Calculations on RuCl2(CO)3 adsorbed on Ru(0001) precovered with 9.8 H per nm² (1.02 nm² cell) with rev-vdW-DF2 yield a minimum Ru(ads)-Ru(surf) bond distance of 2.71 Å, a shortest interfacial C–Ru bond, adsorbate C to surface Ru of 2.07 Å, a shortest interfacial Cl–Ru bond, adsorbate Cl to surface Ru of 2.49 Å, a longest ruthenium-carbon bond length in the adsorbate of 2.04 Å, a longest carbon-oxygen bond length in the adsorbate of 1.18 Å and a longest ruthenium-chlorine bond length in the adsorbate of 2.81 Å.